With DFT-r2SCAN, we obtain for the (010) surface of Ni7Al3 in C2/m (7.3 Å film) a density of states within about 0.2 eV of the Fermi energy of 0.796 states/eV per atom.

Calculations on the (100) tetragonal LaPdAuGe2 surface in #129 (4.4 Å film) with DFT-HSE06 yield a calculated bandgap energy of 0.00 eV.

Calculations on the (100) orthorhombic MgHg2S3 surface in #36 (18.4 Å film) with DFT-HSE06 yield an IP of 6.55 eV.

Calculations on a neutral vacant Ta site in tetragonal MgTaIr2 in #123 (32-atom cell) with OFR2 yield a density of states within about 0.4 eV of the Fermi energy of 0.423 states/eV per atom.

With DFT-PBEsol, we obtain for the (010) surface of BaPb4Se5 in Immm (12.4 Å film) an IP of 4.25 eV.

Calculations on a sheet of PdSnSe4 with DFT-r2SCAN yield an IP of 5.93 eV.

With PET-MAD-S 1.6 (machine-learned potential), we obtain for the (110) monoclinic SrCaAg surface in #12 (4.0 Å film) an E_surf of 0.66 J/m2.

Calculations on the (0001) surface of Sr3IrN3 in P63/m (5.2 Å film) with r²SCAN+D3(BJ) yield an E_surf of 0.85 J/m2.

Calculations on a sheet of monoclinic HfSn2S4Se2 in #12 (3 layers) with BEEF-vdW yield a hole conductivity effective mass (directional harmonic mean) of 0.251 m_0.

With DFT-r2SCAN, we obtain for a neutral vacant Zn site (site 2 of 4) in monoclinic MgZn7O8 in #5 (32-atom cell, from the pure elements) a formation energy E_f of 6.20 eV.

With DFT (LDA), we obtain for D019 Ti3In a density of states within about 0.4 eV of the Fermi energy of 1.308 states/eV per atom.

Calculations on the (101) surface of Rh4Ni in I4/m (9.4 Å film) with rev-vdW-DF2 yield a vacuum work function of 4.90 eV.

Calculations on the (10-10) surface of Zr6Ga2Al in P-62m (6.5 Å film) with DFT-HSE06 (remark: doubtful: it includes the strain energy of another functional's geometry) yield an E_surf of 2.04 J/m2.

With r²SCAN+rVV10, we obtain for a Fe dopant on a Ti site in tetragonal Sn2TiO4 in #135 (1 in 4) (remark: doubtful: the moment doesn't fit the electron count, so bands are partly filled on this k-mesh) a total magnetic moment per cell of 4.584 μB and a largest local magnetic moment (spin contribution) of 4.011 μB.

Calculations on a Ru dopant on a Zr site (12-fold site) in tetragonal Zr5Te4 in #87 (1 in 15) with DFT-HSE06 yield a density of states within about 0.4 eV of the Fermi energy of 0.466 states/eV per atom.

With TPSS, we obtain for monoclinic Ir3PtCu4 in #12 a density of states within about 0.4 eV of the Fermi energy of 1.099 states/eV per atom.

Calculations on tetragonal Pd4Fe3Pt5Co4Ni4 in #107 with DFT-r2SCAN (remark: doubtful: it includes the strain energy of another functional's geometry) yield an E_form of -0.09 eV atom⁻¹.

Calculations on RbNa2As in Pmmn with DFT-HSE06 yield an average volume per atom of 31.8 Å³/atom.

Calculations on a neutral vacant Ag site in orthorhombic Mo3Ag in #65 (36-atom cell, Mo-rich) with DFT-HSE06 (remark: doubtful: it includes the strain energy of another functional's geometry) yield a formation energy E_f of 2.50 eV.

With DD-r²SCANH, we obtain for a neutral Cr vacancy in Rb2CrF5 in P4/mmm (32-atom cell) (remark: doubtful) a calculated largest Eg near the Fermi energy of 3.448 eV.

With MACE-MPA-0 (machine-learned potential), we obtain for neutral Ni on the Fe site in rhombohedral Fe3NiSi4 in #146 (32-atom cell, from the pure elements) a formation energy E_f of 0.02 eV.

With MS-PBEl, we obtain for a Sr dopant on an In site in φ-AgIn2 (1 in 16) (remark: doubtful: it includes the strain energy of another functional's geometry) a substitution energy E_sub of -1.17 eV.

With TASK, we obtain for Na3Ba2CaSb2Bi in Amm2 an electron band mass of 0.40 m_0.

With DFT-PBEsol, we obtain for monoclinic CaH4O2Cl2 in #12 an optical transition energy (median) of 10.04 eV.